Simulation summary

When ordered In$_{0.5}$Ga$_{0.5}$F$_3$ (R-3) is calculated with r2SCAN+U, the volume is 13 Å³/atom.